Simulation summary

RPBE//rev-vdW-DF2 predicts that cyclo[CH(O)CH2CH2CHCHCH2CH2CH](ads) + O(ads) → cyclo[C(O)CH2CH2CHCHCH2CH2CH](ads) + OH(ads) on Cu(111) (remark: not checked against measurements) has a reaction energy E_rxn, non-interacting separate adsorbates of -0.54 eV. r2SCAN+rVV10 gives the reaction C6H5S* + H2 → PhSH + H* at a full inhibitor layer of benzenethiol (bound by PhSH + OH* → C6H5S* + H2O; 2.7 per nm²) on amorphous Al2O3 surface bearing 7.2 OH groups per nm² (supercell area of 1.11 nm²) (remark: this method missed its lab check on layers' densities and losses; one patch of a glass that a learned potential made; the reference surface relaxed to a lower form; the slab has a lower form) a final-state energy with products adsorbed, relative to reactants at infinite separation of 0.77 eV, an overall reaction energy, separated reactants to separated products of 1.75 eV and a desorption energy of the gaseous by-product of 0.97 eV. r²SCAN predicts that the Σ13(320)[001] symmetric tilt GB in fcc Ag (remark: not checked against measurements) has a Griffith work of fracture to the crystal's plain, relaxed surfaces of 1.74 J/m^2 and an ideal work of cleavage of the bulk crystal on the GB planes of 2.23 J/m^2. LAK on r2SCAN geometries gives a Ga atom (bonded to 4 O; 2.67 Å from the defect) at interstitial H (charge -1; as a hydroxyl; nearest metals Ga at 2.4 Å, Zn at 2.5 Å, Ga at 2.7 Å, In at 2.9 Å and Zn at 3.0 Å) in amorphous InGaZnO4 of low density (5.53 g/cm³) (remark: such values missed their lab check; a learned potential made the glass; metals trap two of the electrons, and in HSE06 such forms are almost never as stable as charge +1; includes a lasting rearrangement of the glass) a ⁷¹Ga quadrupolar coupling constant C_Q of -16.4 MHz. r2SCAN-D4//ωB97X-D3(BJ) gives gaseous HfCl2I (name: dichloroiodohafnium) (remark: not checked against measurements; probably a little low, as the bonds to iodine come out too short) an E(neutral) − E(anion) with both at the neutral equilibrium geometry of 1.10 eV and a VDE of the anion of 1.23 eV. r2SCAN+rVV10 predicts that a freestanding Hf0.5Zr0.5O2 membrane with (010) faces and 6 cation layers, derived from the polar oIII polymorph (Pca2_1) (alternating hafnium and zirconium planes, polar along c, strained -3% in both in-plane directions, both faces bare) (remark: this method missed its lab check) has a relative change in interlayer spacing from the bulk value for cation layers 1 and 2 (layer 1 at the surface, mean of the two faces) of 10.1 %, a relative change in interlayer spacing from the bulk value for cation layers 2 and 3 (layer 1 at the surface, mean of the two faces) of -0.2 % and a relative change in interlayer spacing from the bulk value for cation layers 3 and 4 (layer 1 at the surface, mean of the two faces) of 0.2 %. r2SCAN-D4//PBE0-D3(BJ) predicts that the gas-phase reaction ZnH(SMe) → ZnH + SMe (remark: not checked against measurements) has an enthalpy of bond dissociation at 298 K of 318.5 kJ/mol. rev-vdW-DF2 predicts that Ru(EtCp)2 adsorbed on bare NiSi(010), in the setting Pnma, whose b is the shortest axis (coverage 0.44 per nm², intact) (remark: not checked against measurements; the thin slab distorts; the surface is metastable, as it has a lower form) has an Ead (negative values indicate attraction to the surface) of -1.02 eV. r²SCAN predicts that polar orthorhombic HfO2 (space group Pca2_1) with 3.12% of the cations replaced by Sc and 1.56% of the anions replaced by H (stress-free, Hf31ScO63H SQS supercell, one configuration) (remark: not checked against measurements) has a mean optical dielectric constant of 4.71. HSE06 (relaxed in HSE06) gives O at an interstitial site in amorphous In-Zn oxide (In:Zn = 1:2 at. ratio) (at a site where it rests at charge 0 as a peroxide ion, with O bonded to Zn at 2.05 Å, Zn at 2.05 Å, Zn at 2.09 Å, and O bonded to Zn at 2.04 Å, In at 2.19 Å) (remark: a learned potential made the glass; not checked against measurements, and a related check on crystals missed; one site in one model) an effective electron correlation energy (U) of -1.74 eV. ωB97M(2)//PBE0-D3(BJ) gives the gas-phase reaction SnMe(NMe2)3 + H2O → Sn(NMe2)3(OH) + CH4 (remark: not checked against measurements) a ΔrH(298 K) of -46.2 kJ/mol. ωB97M-V//r2SCAN+rVV10 predicts that the reaction Ru(cymene)(chd·H)* + H2 → Ru(chd·H)(H2)* + cymene (with further changes of bonds) on methylated amorphous SiO2 (a model of SiOCH), with 2.8 Si-CH3 and 1.4 OH per nm², carrying the product of O-H* + Ru(cymene)(chd) → O-Ru(cymene)(chd·H)* (1.45 nm² cell) (remark: not checked against measurements; one patch of a glass that a learned potential made; other bonds change too; the slab may have a lower form) has a final-state energy with products adsorbed, relative to reactants at infinite separation of 0.63 eV, an overall reaction energy, separated reactants to separated products of 1.52 eV and a desorption energy of the gaseous by-product of 0.88 eV. DD-r2SCAN gives Sn on Zn's site in zinc-blende ZnS (F-43m) (net spin 0 μB at charge +2 and 1 μB at charge +1) a mass-weighted structural difference ΔQ = (Σ mi ΔR_i²)^½ between charge states +2 and +1 of 2.28 amu^½ Å and a maximum atomic displacement between charge states +2 and +1 of 0.15 Å. PBEsol gives Ge-substituted Al0.75Sc0.25N in the zinc blende structure, 12.5% of cation sites, charge-balanced by empty cation sites (4.17% of cation sites) (stress-free, Al28Sc12Ge6N48 SQS supercell, one configuration) (remark: the same calculation in HSE06 missed its lab check) a calculated VBM–CBM gap (counting any defect levels) of 1.72 eV. CCSD(T)//ωB97X-D3(BJ) predicts that the gas-phase dissociative electron attachment e⁻ + CH3C≡CH → CH3CC + H⁻ (parent molecule: propyne) (remark: not checked against measurements) has a thermodynamic threshold (T = 0 K) of 4.97 eV. rev-vdW-DF2 predicts that 2-atom Pt cluster on CH3-covered Si(111) with full coverage of one CH3 on each top-layer Si atom (most stable configuration found, no reaction with the surface) (remark: the same calculation in r2SCAN+rVV10 missed its lab check; rests on an intact structure that is metastable against reacting with the surface; the program warned about an electronic state) has a cohesive energy per atom of the adsorbed cluster, including its bonding to the surface, vs. free atoms (positive = bound) of 2.38 eV. binary-encounter-Bethe (BEB) theory on Hartree-Fock orbitals with an ωB97M-V threshold gives gaseous ZnMe(NCO) (name: (isocyanato)(methyl)zinc) (remark: not checked against measurements) a total electron-impact ionization cross section at 12 eV of 0.310 Å², a total electron-impact ionization cross section at 15 eV of 1.12 Å², a total electron-impact ionization cross section at 20 eV of 2.98 Å², a total electron-impact ionization cross section at 30 eV of 5.99 Å², a total electron-impact ionization cross section at 50 eV of 8.80 Å² and a total electron-impact ionization cross section at 70 eV of 9.68 Å². LDA predicts that Y,Sc-codoped t-Hf0.5Zr0.5O2 (P42/nmc) with 6.25% Y and 6.25% Sc on the cation sublattice and 3.12% of O sites vacant for charge compensation (stress-free, Hf14Zr14Y2Sc2O62 SQS supercell, one configuration) (remark: not checked against measurements) has a shortest lattice parameter of the pseudocubic cell of 5.035 Å, a second-longest pseudocubic lattice parameter of 5.036 Å and a long-axis lattice parameter of the pseudocubic cell of 5.076 Å. r²SCAN predicts that the F-Si pair (F(i)–Si(C)) in 4H-SiC (P63mc) (4H polytype, charge +1, Cs symmetry, local vibrational mode: the highest of 2, in a phonon gap) (remark: its lab check passed, but had no case like this) has a wave number within the harmonic approximation of 704 cm⁻¹ and a harmonic frequency with the defect's ²⁸Si replaced by ³⁰Si of 698 cm⁻¹. transition-state theory on r2SCAN+rVV10 (no better than guessing on published processes) predicts that the initial uptake of (1-ethyl-1,4-cyclohexadiene)(ethylbenzene)ruthenium with no inhibitor on bare W(110) vs. a-SiO2 (4.1 OH/nm²) (precursor supplied at 10 Pa) (remark: this method missed its lab check on sticking probabilities; first steps on ideal surfaces, not a film's selectivity; one patch of a glass that a learned potential made; the limits are for a further step that takes 1 s or no time; the reference surface relaxed to a lower form; the slab has a lower form; this approach missed its lab check on selectivity; uptake on SiO2 is rough; uptake on W(110) may be too high) has a log10 uptake-rate ratio, W(110) over SiO2, at 150 °C (lower bound) of 0.0, a log10 uptake-rate ratio, W(110) over SiO2, at 250 °C (lower bound) of 0.2, a log10 uptake-rate ratio, W(110) over SiO2, at 350 °C (lower bound) of 0.9, an orders of magnitude by which uptake on W(110) is faster than on SiO2 at 150 °C, upper limit of 4.4, an orders of magnitude by which uptake on W(110) is faster than on SiO2 at 250 °C, upper limit of 7.4 and an orders of magnitude by which uptake on W(110) is faster than on SiO2 at 350 °C, upper limit of 8.5. rev-vdW-DF2 predicts that the reaction TiF3* → TiF2* + F* on Si-terminated C49-TiSi2(021) (axes a < c < b) (remark: this method missed its lab check; the surface itself rearranges) has an intrinsic activation energy of the surface step, from the adsorbed reactant of 0.73 eV. HSE06-D3//r2SCAN+rVV10 predicts that Me2AlCl on bare In0.5Ga0.5As(110) (non-dissociative adsorption, θ = 0.69 nm⁻²) (remark: the same calculation in r2SCAN+rVV10 missed its lab check; the alloy is an ordered stand-in) has an energy of adsorption from one-half of an isolated [(CH3)2AlCl]2 molecule of -1.18 eV. r²SCAN gives an oxygen divacancy (V(O)–V(O)) in β-Ga2O3 (C2/m) (O sites: CN = 3 to Ga, d_avg = 1.91 Å, and CN = 3 to Ga, d_avg = 1.87 Å, M = 1 μB (q = +3), 0 μB (q = +2), metastable at q = +3) (remark: one charge is never the lowest (negative U); the pair isn't bound at some charges; one charge would lose its carrier to a band; this method missed its lab check) a (3+/2+) defect level above the top of the valence band of -0.01 eV and a (3+/2+) defect level below the bottom of the conduction band of 3.03 eV. RPBE ΔSCF on r2SCAN+rVV10 geometries predicts that a C atom (bonded to 3 H and C; C-C 1.50 Å) of intact adsorbed acetone on clean W(110) surface (at a coverage of 0.88/nm²) (remark: not checked against measurements) has a core-level C 1s binding-energy shift (relative to C bonded to 3 H and C in gaseous acetone, after adding the adsorbate-free surface's work function) of -1.77 eV.